At the MS0 level, Nb$_{2}$TiVS$_{8}$ in Cmmm, orthorhombic shows a D(E) averaged from about 0.4 eV below to about 0.4 eV above E$_{F}$ of 0.564 states/eV per atom.
At the DFT (r2SCAN) level, a vanadium substitutional on Nb in fergusonite yttrium orthoniobate (1 out of 4) shows a ΔE$_{sub}$ of 1.36 eV.
At the DFT (r2SCAN) level, Cu$_{8}$As in I4/mmm, tetragonal shows a computed bandgap of 0.00 eV.
According to TM, Hf2V3Pt in R-3m has a D(E) averaged from about 0.4 eV below to about 0.4 eV above E$_{F}$ of 0.850 states/eV per atom.
At the DFT (r2SCAN) level, a neutral Ge-on-Si antisite (site 2 of 6) in Si8CGe7 in Cm (32-atom cell) shows an average outward displacement of the defect's nearest neighbors of 0.056 Å and a largest host-atom relaxation distance of 0.064 Å.
According to DFT (r2SCAN), a (110)-oriented V$_{5}$W$_{4}$Cr surface in P4/mmm, tetragonal (8.5 Å slab) has a mean NN distance of 2.544 Å, a vertical distance between the film's topmost and bottommost nuclei of 6.453 Å and a smallest interatomic separation of 2.395 Å.
According to MACE-MPA-0 (machine-learned potential), Sc$_{2}$HfRu$_{3}$ in P4/mmm, tetragonal has a polycrystalline shear modulus in the Voigt-Reuss-Hill approximation of 73.00 GPa, an E$_{VRH}$ of 189.2 GPa, a C$_{11}$ of 329.6 GPa, a C$_{12}$ of 75.58 GPa, a C$_{13}$ of 68.10 GPa and a C$_{33}$ of 306.3 GPa.
At the DFT (r2SCAN) level, a (10$\bar{1}$1)-oriented Ta$_{2}$Nb$_{5}$Co$_{6}$ surface in R$\bar{3}$m, rhombohedral (8.4 Å slab) shows a D(E) averaged from about 0.2 eV below to about 0.2 eV above E$_{F}$ of 1.269 states/eV per atom.
At the hybrid DFT (HSE06) level, Ba$_{2}$CaIn$_{2}$Sb$_{4}$ in C2/m, monoclinic (remark: doubtful: it includes the strain energy of another functional's geometry) shows a formation enthalpy of -0.84 eV/atom.
At the DFT-PBEsol level, a (11$\bar{2}$0)-oriented film of Ag$_{3}$Al (film thickness ~9 Å) (remark: doubtful) shows a vacuum work function of 4.38 eV.
At the WC level, the (100) surface of InAl4Sb5 in I-4m2 (4.4 Å film) shows a VBM depth below vacuum of 4.87 eV.
According to hybrid DFT (HSE06), a (110)-oriented La$_{4}$AgIn surface in P4/mmm, tetragonal (11.1 Å slab) has a D(E) averaged from about 0.2 eV below to about 0.2 eV above E$_{F}$ of 0.874 states/eV per atom.